At the PBEsol level, the (100) facet of ThCr2Si2-type Pd₂BaAs₂ (#139) (4.4 Å film) shows a work function of 3.46 eV.

At the LDA level, Al₃Ga₂AsSb₄ (#44) (remark: doubtful) shows a mean electron mass of 0.03 m_e.

At the PBEsol level, the (100) facet of Cd₂Pb₃Te₅ (#12) (12.8 Å film) shows a surface energy of 0.35 J/m2.

At the SCAN level, zinc-blende GaAs (F-43m) shows a theoretical band gap of 0.67 eV. In the lab, it shows a band gap of 1.43 eV (sphalerite, at Γ).

According to LDA, the (100) facet of TiHfGe₂Si₂ (#5) (6.5 Å film) has a density of states within about 0.2 eV of the Fermi level of 0.582 states/eV per atom.

At the r2SCAN+D3(BJ) level, a sheet of Bi₂MnTe₄ (#166) (1 layer) shows a mean distance to the nearest neighbour of 2.985 Å, a height between the outermost atoms of 10.87 Å and a lattice constant a of 4.299 Å.

According to optB88-vdW, Cl substituting for S (next to 1 Nb and 2 W) in a sheet of NbW2S6 (1 in 30) (remark: doubtful) has a work function of 5.85 eV.

At the PBEsol level, the (100) surface of BaCoNiAs2 (I-4m2) (4.0 Å film) shows a work function of 4.33 eV.